DFT results

When interstitial In near the interface of amorphous SiO2 on amorphous InGaZnO4 (model 2) (0.6 Å into the amorphous SiO2 from interface 1, bonded to 6 O at charge +3, bonded to 6 O at charge +1) is calculated with TASK (remark: one site in one model; a metastable level in HSE06; includes a wider rearrangement of the stack; not converged with the cell's size; the same calculation in HSE06 missed its lab check), the trap energy E$_T$ − E$_V$ for the +3/+2 transition, with respect to the a-InGaZnO$_4$ valence band is 2.28 eV.
We ran PBEsol ΔSCF on r²SCAN+rVV10 geometries on an F atom (in F5Mo; bonded to Mo, and to 2 La of the surface; F-Mo 2.07 Å, F-surface La 2.70 to 2.71 Å) of reacted MoF6 (split into F5MoO (with O from the slab, on La) and F (on La)) on clean h-La$_2$O$_3$(0001) surface (coverage 0.83 × 10¹⁴ cm⁻²) (remark: its lab check passed, but had no case like this; other products may be lower; a little less sure, as it converged slowly) and found that its F 1s core ionization energy (relative to the vacuum level of the surface with no adsorbate, calibrated using one experimental peak) is 689.64 eV.
When MoCl$_4$(NiPr$_2$)⁻ formation by gas-phase elimination of atomic Cl from MoCl$_5$(NiPr$_2$)⁻ is calculated with ωB97M-V//ωB97X-D3(BJ) (remark: not checked against measurements; far from the other functionals), the energy change on dissociation at 0 K is 1.74 eV.
We ran RPBE on rescaled r²SCAN geometries on B bound to the Mo vacancy in trimolybdenum silicide (Pm-3n) (B with 2 Si and 6 Mo neighbors) (remark: not checked against measurements) and found that its binding energy of interstitial boron to the vacancy excluding ZPE (positive for attraction) is 3.07 eV and its energy released when the vacancy captures an interstitial B atom (positive if exothermic, with r²SCAN zero-point correction) is 3.12 eV.
When hydrolytic cleavage of the germanium–silicon bond of the SiGe model compound Ge(SiH$_3$)(OH)$_2$-SiH$_3$ by H2O in an aqueous medium (direct pathway with no adduct intermediate, in pure water, 2 extra water molecules treated explicitly) is calculated with r²SCAN-D4/SMD//B3LYP-D4 (remark: this method missed its lab check; the change with temperature is unreliable; ωB97M-V's barriers for Ge and SiGe are far above those from measured etch rates), the base-10 logarithm of the per-bond Eyring rate (s⁻¹) in neat water at 80 °C is -11.6 and the base-10 logarithm of the per-bond Eyring rate (s⁻¹) in neat water at 160 °C is -8.6.
When Al replacing Si near the interface of SiO$_2$ on the polar Al$_{0.25}$Ga$_{0.75}$N surfaces (5.9 Å on the a-SiO$_2$ side of interface 1, Al$_{0.25}$Ga$_{0.75}$N(0001) metal face, site bonded to 4 O atoms) is calculated with TASK (remark: one site in one model; involves a charge at which the stack's own anions bond to each other; the same calculation in HSE06 missed its lab check), the U_eff = E(q+1) + E(q−1) − 2E(q) at q = 0 is 1.01 eV.
When the tetragonal phase of Hf$_{0.5}$Zr$_{0.5}$O$_2$ (space group P42/nmc) with N and F substituted on 3.12% and 3.12% of the anion sites, respectively (unstressed, disorder represented by a single Hf$_{16}$Zr$_{16}$O$_{60}$N$_2$F$_2$ quasirandom cell) is calculated with HSE06 on r²SCAN+rVV10 geometries (remark: not checked against measurements; the tetragonal cell is distorted, and is tetragonal only on average), the computed E$_{gap}$ (counting any defect levels) is 5.4 eV.
When the etch step *InF + *O + HF(g) + HF(g) → *InF-F + *O-H + HF(g) (HF splitting its H-F bond over InF and O, with a second HF as the proton's relay) on surface-fluorinated bixbyite-type In$_2$O$_3$(111) with 3.4 F atoms/nm² in bridging positions (at a site with one In that starts bonded to O at 2.15, O at 2.16, O at 2.20, O at 2.25, O at 2.27 and F at 2.28 Å, 1.78 nm² cell) is calculated with RPBE//r²SCAN+rVV10 (remark: not checked against measurements; a barrierless path may exist; a higher saddle may lie on the way; a lower path may exist; no saddle was found), the ΔE‡ relative to the initial state of the path is 0.43 eV.